{"compound": "NbWS2Se2", "space_group": "Pmm2, #25", "method": "DFT-LDA", "remark": "doubtful", "D(E) averaged from about 0.4 eV below to about 0.4 eV above EF [states/eV per atom]": 0.441}
{"compound": "HfNbCN", "space_group": "R3m, #160", "system": "hafnium-site molybdenum, substituted fraction x = 1/7", "method": "DFT-LDA", "D(E) averaged from about 0.4 eV below to about 0.4 eV above EF [states/eV per atom]": 0.325}
{"compound": "Li2Mg3As2S", "space_group": "P4/mmm, #123", "system": "neutral arsenic vacancy, 32-atom host supercell", "method": "r2SCAN meta-GGA", "D(E) averaged from about 0.4 eV below to about 0.4 eV above EF [states/eV per atom]": 0.140}
{"compound": "SnGe", "space_group": "R-3m, #166", "system": "germanium-site phosphorus, 7.14% P doping", "method": "DFT (PBEsol)", "D(E) averaged from about 0.4 eV below to about 0.4 eV above EF [states/eV per atom]": 0.123}
{"compound": "Ti2HfCN2", "space_group": "Immm, #71", "system": "titanium-site bismuth, -0.8% biaxial strain in the (100) plane (indexed on the ordered cell), 25% Bi doping", "method": "revPBE", "D(E) averaged from about 0.4 eV below to about 0.4 eV above EF [states/eV per atom]": 0.335}
{"compound": "rock-salt TaC", "space_group": "Fm-3m", "method": "DFT (PBEsol)", "D(E) averaged from about 0.4 eV below to about 0.4 eV above EF [states/eV per atom]": 0.309}
{"compound": "Pd2BiSb", "space_group": "P-6m2, #187", "system": "neutral antimony vacancy, 32-atom host supercell", "method": "DFT (PBE)", "D(E) averaged from about 0.4 eV below to about 0.4 eV above EF [states/eV per atom]": 0.512}
{"compound": "Zr6CoInSb", "space_group": "P-62m", "method": "DFT-LDA", "D(E) averaged from about 0.4 eV below to about 0.4 eV above EF [states/eV per atom]": 1.001}
{"compound": "Mn2NH", "space_group": "R-3m, #166", "system": "neutral nitrogen vacancy, 28-atom host supercell", "method": "DFT (PBEsol)", "D(E) averaged from about 0.4 eV below to about 0.4 eV above EF [states/eV per atom]": 0.683, "near-EF spin polarization [%]": -2.78, "net spin magnetisation per cell [μ_B]": 27.03, "largest local magnetic moment (spin contribution) [μ_B]": 1.985}
{"compound": "MnP-type palladium monosilicide", "space_group": "Pnma, #62", "method": "r2SCAN+rVV10", "D(E) averaged from about 0.4 eV below to about 0.4 eV above EF [states/eV per atom]": 0.270}
{"compound": "Ni11Ge2Te4", "space_group": "P4mm, #99", "system": "tellurium-site sulfur (site 4 of 4), 25% S doping", "method": "optB86b-vdW", "D(E) averaged from about 0.4 eV below to about 0.4 eV above EF [states/eV per atom]": 0.643}
{"compound": "TaMoS4", "space_group": "P-6m2", "system": "Re substituting for Mo, under -1.2% of biaxial strain in the (0001) plane, 1 in 4", "method": "r2SCAN+rVV10", "D(E) averaged from about 0.4 eV below to about 0.4 eV above EF [states/eV per atom]": 0.397}